Compound, Space group, Case, measured, Theory, Remark, Energy of formation [eV per atom]
Y3PSbAs, P4/mmm, 1 + 1 superlattice, -, PET-OMAD-S (machine-learned potential), -, -1.44
OsAl2, Pnma, -, -, PET-MAD-S 1.6 (machine-learned potential), -, -0.54
ordered Mo0.5W0.5Pt2, #47, 1 + 1 superlattice, -, PET-MAD-S 1.6 (machine-learned potential), -, -0.37
MnRhCoGa, #216, -, -, HSE06 hybrid DFT, doubtful: it includes the strain energy of another functional's geometry, -0.51
LiIr2Si, #225, -, -, r²SCAN+rVV10, -, -0.72
K6OSe2, P-3m1, -, -, GGA-PBEsol, -, -1.07
TiTaRe2Mo2, #44, 1 + 1 superlattice, -, TM, doubtful: it includes the strain energy of another functional's geometry, -0.04
TlF, #63, -, TlF (Pbcm): formation enthalpy -325 kJ/mol (298 K), rev-vdW-DF2, -, -1.76